DFT results

The (01-12) surface of BiNi2SnO6 [R3] (ending in 2 O over BiSn) was studied in r²SCAN, where its work function equals 4.58 eV.

Within r²SCAN, the hexagonal Ti₆SiAs₂ (101̄0) surface [P6̄2m, #189] (outermost layer Ti, subsurface As) is found to have a work function of 3.81 eV.

Within r²SCAN, the cubic BeAu (100) surface [P2₁3, #198] (outermost layer BeAu, subsurface BeAu) is found to have a work function of 4.75 eV.

Within r²SCAN, the orthorhombic Ga₃Fe₃Mn₂ (001) surface [Pmmm, #47] (outermost layer FeGa, subsurface Mn) is found to have a work function of 4.53 eV.

Within r²SCAN, the Fe₇Ta₆ mu phase (101̄1) surface (outermost layer a half layer of Ta, subsurface 2 Fe) is found to have a work function of 4.18 eV.

Within r²SCAN, the (10-12) surface of Nb5N6 [P63/mcm] (ending in N over Nb, N and Nb) is found to have a work function of 3.36 eV.

the cubic trimanganese silicide (100) surface [Fm3̄m, #225] (outermost layer 2 Mn, subsurface MnSi) was studied in r²SCAN, where its work function equals 3.82 eV.

the orthorhombic AlAu₂Sr (101) surface [Pnma, #62] (outermost layer Au, subsurface Sr and Au) was studied in r²SCAN, where its work function equals 2.89 eV.

Within r²SCAN, the tetragonal Al₈Cr₄Tm (100) surface [I4/mmm, #139] (outermost layer Al, subsurface Al and 4 Cr) is found to have a work function of 4.56 eV.

the orthorhombic Cu₃Ni (001) surface [Pmmm, #47] (outermost layer Cu, subsurface Ni) was studied in r²SCAN, where its work function equals 4.66 eV.

Within r²SCAN, the orthorhombic Al₅Co₆Fe (010) surface [Cmmm, #65] (outermost layer Co₂Al₂, subsurface FeCo₂Al) is found to have a work function of 4.80 eV.

Within r2SCAN+rVV10, the monoclinic Ge₅Te₆ (131) surface [C2/m, #12] (outermost layer Ge₂Te₃ (out of Ge₅Te₆), subsurface Ge₅Te₆) is found to have a work function of 4.82 eV.

the monoclinic La₆SbP₂Te₃ (201̄) surface [C2/m, #12] (outermost layer a half layer of Te, subsurface 3 La) was studied in r2SCAN+rVV10, where its work function equals 4.39 eV.

the tetragonal ordered W₀.₅Mo₂.₅Al (101) surface [P4̄m2, #115] (outermost layer 2 Al, subsurface WMo) was studied in r²SCAN, where its work function equals 4.28 eV.

Within r²SCAN, the B20 AlPt (111) surface [P2₁3, #198] (outermost layer 3 Al, subsurface 3 Pt) is found to have a work function of 4.46 eV.

Within r²SCAN, the tetragonal Co₂CeGe₂ (101) surface [I4/mmm, #139] (outermost layer Ce, subsurface Co) is found to have a work function of 2.32 eV.

the orthorhombic Fe₃MnB₄ (111) surface [Pmm2, #25] (outermost layer 2 B, subsurface 2 Fe) was studied in r²SCAN, where its work function equals 5.01 eV.

the orthorhombic Cr₆ScGe₆ (010) surface [Amm2, #38] (outermost layer 2 Ge, subsurface 2 Cr) was studied in r²SCAN, where its work function equals 4.66 eV.

Within r²SCAN, the (001) surface of ScMg3Au2 [Pmc21] (ending in half a plane of Mg over Sc) is found to have a work function of 3.24 eV.

the hexagonal Ga₃PtSr₂ (101̄0) surface [P6̄m2, #187] (outermost layer 2 Sr, subsurface PtGa) was studied in r²SCAN, where its work function equals 2.43 eV.

the orthorhombic ZnPdLaCa (001) surface [Amm2, #38] (outermost layer La, subsurface Pd) was studied in r²SCAN, where its work function equals 2.60 eV.

the monoclinic V₂Ti₂C₃ (100) surface [C2/m, #12] (outermost layer Ti, subsurface V) was studied in r²SCAN, where its work function equals 4.61 eV.

Within r²SCAN, the rhombohedral Ti₈C₅ (0001) surface [R3̄m, #166] (outermost layer a half layer of C, subsurface 4 Ti) is found to have a work function of 4.77 eV.

the triclinic In₃Eu₈ (010) surface [P1̄, #2] (outermost layer a half layer of Eu, subsurface Eu₂In) was studied in r²SCAN, where its work function equals 2.67 eV.

the B33 AlZr (021) surface (outermost layer Al, subsurface Zr) was studied in r²SCAN, where its work function equals 4.46 eV.

Within r²SCAN, the hexagonal Ir₆WTa (101̄1) surface [P6̄m2, #187] (outermost layer 2 Ir, subsurface WIr) is found to have a work function of 4.75 eV.

Within r²SCAN, the (001) surface of Nb5Ge [Cmmm] (ending in half a plane of Nb2Ge over 3 Nb) is found to have a work function of 3.82 eV.

Within r2SCAN+rVV10, the tetragonal SnCuAg₂Se₄ (101) surface [I4̄, #82] (outermost layer Ag, subsurface Se) is found to have a work function of 5.30 eV.

Within r²SCAN, the monoclinic MgN₃O₉ (201̄) surface [Cc, #9] (outermost layer Mg, subsurface O) is found to have a work function of 7.91 eV.

Within r2SCAN+rVV10, the orthorhombic SnSrBa₂O (121) surface [Imma, #74] (outermost layer Ba (out of BaSr), subsurface Sr (out of BaSr) and Ba₂Sn₂O₂) is found to have a work function of 2.53 eV.

The (100) surface of Pd8In2Se [P4/mmm] (ending in Pd3In2 over Pd5Se) was studied in r²SCAN, where its work function equals 4.28 eV.

the monoclinic RuMn₃Sc₂ (001) surface [C2/m, #12] (outermost layer Sc, subsurface Ru) was studied in r²SCAN, where its work function equals 3.54 eV.